First-principles data

Calculations on tetragonal EuPd2Si2 (#139) with LAK yield an atomic volume of 18.4 Å3/atom.